First-principles data

formula & case & functional & remark & result \\
\hline
amorphous In-Ga-Zn oxide (In:Ga:Zn = 2:1:1) & O atom (bonded to 2 In and 2 Zn; 3.06 Å from the defect) at an O vacancy (charge 0; the missing O was bonded to 1 In, 1 Ga and 1 Zn; nearest metals Ga at 1.5 Å, In at 1.7 Å, Zn at 2.0 Å, Ga at 3.1 Å and Zn at 3.5 Å) & LAK on r2SCAN geometries & such values missed their lab check; a learned potential made the glass & ¹⁷O NMR quadrupolar coupling parameter C_Q -1.61 MHz \\
amorphous InGaZnO_x (In/Ga/Zn molar ratio 2/1/3) & O atom (bonded to 1 Ga and 2 Zn; 2.82 Å from the defect) at an O vacancy holding one H (charge +1; as H on metal; the missing O was bonded to 2 In, 1 Ga and 1 Zn; nearest metals In at 2.1 Å, In at 2.3 Å, Ga at 2.3 Å, Zn at 3.0 Å and Zn at 3.4 Å) & HSE06 on r2SCAN geometries & such values missed their lab check; a learned potential made the glass & ¹⁷O NMR quadrupolar coupling parameter C_Q 2.26 MHz \\
indium zinc oxide (amorphous, 1 In per 1 Zn) & O atom (bonded to 1 In and 3 Zn at 1.93 to 2.12 Å), non-defective cell, melt-quench realization 3 & r²SCAN & such values missed their lab check; a learned potential made the glass & ¹⁷O NMR quadrupolar coupling parameter C_Q 2.84 MHz; quadrupolar asymmetry 0.25 \\
am-InGaZnO4 & O atom (bonded to 3 In and 1 Ga; to 2 In and 1 Ga without the defect; 3.66 Å from the defect) at interstitial H (charge -1; as a hydroxyl; nearest metals In at 2.4 Å, Zn at 2.5 Å, Ga at 2.6 Å, Zn at 2.9 Å and In at 3.0 Å) & r²SCAN & such values missed their lab check; a learned potential made the glass; the structure isn't a minimum in HSE06; it may ionize in a larger cell; metals trap two of the electrons, and in HSE06 such forms are almost never as stable as charge +1 & ¹⁷O NMR quadrupolar coupling parameter C_Q 2.17 MHz; quadrupolar asymmetry 0.24 \\
amorphous In2O3 & O atom (bonded to 5 In at 2.25 to 2.44 Å), defect-free, quenched sample 3 & LAK on r2SCAN geometries & such values missed their lab check; a learned potential made the glass & ¹⁷O NMR quadrupolar coupling parameter C_Q 2.57 MHz \\
amorphous InGaZnO_x (In/Ga/Zn molar ratio 4/1/1) & O atom (bonded to 3 In; to 2 In and 1 Ga without the defect; 3.55 Å from the defect) at interstitial H (charge +1; as a hydroxyl; nearest metals In at 2.7 Å, In at 2.7 Å, In at 2.8 Å, In at 3.0 Å and In at 3.1 Å) & HSE06 on r2SCAN geometries & such values missed their lab check; a learned potential made the glass; the structure isn't a minimum in HSE06; includes a lasting rearrangement of the glass & ¹⁷O NMR quadrupolar coupling parameter C_Q 4.59 MHz \\
amorphous In-Ga-Zn oxide (In:Ga:Zn = 3:1:2) & O atom (bonded to 1 In, 1 Ga and 1 Zn at 1.84 to 2.13 Å), defect-free, quenched sample 2 & r2SCAN with semicore states & such values missed their lab check; a learned potential made the glass; the sign means little, as η is near 1 & ¹⁷O NMR quadrupolar coupling parameter C_Q 5.10 MHz \\
indium zinc oxide (amorphous, 1 In per 2 Zn) & O atom (bonded to 3 In and 1 Zn; 2.68 Å from the defect) at an O vacancy (charge +2; the missing O was bonded to 4 In; nearest metals In at 2.1 Å, In at 2.2 Å, In at 2.4 Å, In at 2.8 Å and Zn at 3.0 Å) & LAK on r2SCAN geometries & such values missed their lab check; a learned potential made the glass; includes a lasting rearrangement of the glass; the sign means little, as η is near 1 & ¹⁷O NMR quadrupolar coupling parameter C_Q 2.93 MHz \\
indium gallium oxide (amorphous, 3 In per 1 Ga) & O atom (bonded to 3 In and 1 Ga; 2.88 Å from the defect) at an O vacancy holding two H (charge 0; as two H on metals; the missing O was bonded to 2 In and 2 Ga; nearest metals Ga at 2.1 Å, In at 2.1 Å, Ga at 2.2 Å, In at 2.5 Å and Ga at 3.3 Å) & r²SCAN & such values missed their lab check; a learned potential made the glass & ¹⁷O NMR quadrupolar coupling parameter C_Q 3.51 MHz; quadrupolar asymmetry 0.63 \\
amorphous InGaZnO_x (In/Ga/Zn molar ratio 1/3/6) & O atom (bonded to 2 Ga and 1 Zn; 3.00 Å from the defect) at an O vacancy (charge 0; the missing O was bonded to 1 Ga and 3 Zn; nearest metals Zn at 2.1 Å, Zn at 2.1 Å, Zn at 2.5 Å, Ga at 2.6 Å and Ga at 3.1 Å) & r²SCAN & such values missed their lab check; a learned potential made the glass & ¹⁷O NMR quadrupolar coupling parameter C_Q 5.20 MHz; quadrupolar asymmetry 0.21 \\
amorphous InGaZnO_x (In/Ga/Zn molar ratio 1/2/1) & O atom (bonded to 2 In and 1 Ga; 3.56 Å from the defect) at an O vacancy holding two H (charge 0; as two H on metals; the missing O was bonded to 1 Ga and 3 Zn; nearest metals Zn at 1.7 Å, Zn at 1.9 Å, Zn at 1.9 Å, Ga at 2.4 Å and In at 3.5 Å) & HSE06 on r2SCAN geometries & such values missed their lab check; a learned potential made the glass; includes a lasting rearrangement of the glass & ¹⁷O NMR quadrupolar coupling parameter C_Q 5.12 MHz \\
amorphous In-Ga-Zn oxide (In:Ga:Zn = 5:1:3) & O atom (bonded to 2 In and 1 Zn at 1.98 to 2.12 Å), defect-free, quenched sample 4 & r²SCAN & such values missed their lab check; a learned potential made the glass & ¹⁷O NMR quadrupolar coupling parameter C_Q 5.64 MHz; quadrupolar asymmetry 0.73 \\